First-principles data

KAuNpS<sub>3</sub> (Cmcm) | r2SCAN+rVV10 | formation enthalpy: -1.4 eV per atom
Na2PuO4 (Pbam) | r2SCAN+U | formation enthalpy: -2.4 eV per atom
CsKFeCl<sub>4</sub> (P2<sub>1</sub>) | r2SCAN+U+rVV10 | formation enthalpy: -1.8 eV per atom
cubic Laves phase SrPd2 (Fd-3m) | r²SCAN | formation enthalpy: -0.7 eV per atom
Pt<sub>3</sub>AgB (Imm2) | r²SCAN | formation enthalpy: -0.2 eV per atom
Ta2VW3 (P4/mmm) | r²SCAN | formation enthalpy: -0.1 eV per atom
Ba<sub>2</sub>PuSbO<sub>6</sub> (I4/m) | r²SCAN | formation enthalpy: -2.8 eV per atom
Ti<sub>2</sub>Ta<sub>3</sub>Ru (P6<sub>3</sub>/mmc) | r²SCAN | formation enthalpy: -0.1 eV per atom
Ba<sub>4</sub>Zn<sub>6</sub>F<sub>19</sub> (I23) | r²SCAN | formation enthalpy: -3.2 eV per atom
C3H6N4O (P21/c) | r2SCAN+rVV10 | formation enthalpy: -0.1 eV per atom
ScOsB<sub>2</sub> (Pnma) | r²SCAN | formation enthalpy: -0.7 eV per atom
PtPSe4 (C2/m) | r2SCAN+rVV10 | formation enthalpy: -0.2 eV per atom
Pd<sub>5</sub>Ag<sub>2</sub>Bi (I4/mmm) | r²SCAN | formation enthalpy: -0.2 eV per atom
Y2AgAl (P4/mmm) | r²SCAN | formation enthalpy: -0.4 eV per atom
CuMn<sub>3</sub>O<sub>8</sub> (R-3m) | r2SCAN+U | formation enthalpy: -1.4 eV per atom
Li<sub>2</sub>CeCmMo<sub>4</sub>O<sub>16</sub> (P-4) | r2SCAN+U | formation enthalpy: -2.5 eV per atom
Hf<sub>3</sub>Pd<sub>4</sub>Bi<sub>4</sub> (I-42m) | r²SCAN | formation enthalpy: -0.5 eV per atom
NaZn<sub>2</sub>AlSe<sub>4</sub> (I-42m) | r2SCAN+rVV10 | formation enthalpy: -1.0 eV per atom
K<sub>3</sub>Mn<sub>2</sub>SnCl<sub>9</sub> (P-3m1) | r2SCAN+U+rVV10 | formation enthalpy: -1.8 eV per atom
MgAg<sub>4</sub>Au<sub>5</sub> (P4/mmm) | r²SCAN | formation enthalpy: -0.2 eV per atom
SrAgAuZn (R3m) | r²SCAN | formation enthalpy: -0.4 eV per atom
Zr<sub>6</sub>FeSe<sub>2</sub> (Pnnm) | r²SCAN | formation enthalpy: -0.7 eV per atom
SrRhPdSb<sub>2</sub> (P4/nmm) | r²SCAN | formation enthalpy: -0.8 eV per atom
PaFeSi2 (Pnma) | r²SCAN | formation enthalpy: -0.5 eV per atom
Rb<sub>2</sub>VBr<sub>4</sub>Cl<sub>2</sub> (I4/mmm) | r2SCAN+U+rVV10 | formation enthalpy: -1.5 eV per atom
SrZnUO<sub>5</sub> (C2/c) | r²SCAN | formation enthalpy: -2.9 eV per atom
LaHfGe<sub>3</sub> (P6<sub>3</sub>/mmc) | r²SCAN | formation enthalpy: -0.8 eV per atom
BaAu<sub>2</sub> (I4<sub>1</sub>/amd) | r²SCAN | formation enthalpy: -0.8 eV per atom
Ni14CuZn (Amm2) | r²SCAN | formation enthalpy: 0.0 eV per atom
Sr3Zn5 (C2/m) | r²SCAN | formation enthalpy: -0.1 eV per atom
Zr<sub>6</sub>CrBi<sub>2</sub> (P-62m) | r²SCAN | formation enthalpy: -0.3 eV per atom
Nd3MnBi5 (P63/mcm) | r2SCAN+rVV10 | formation enthalpy: -0.7 eV per atom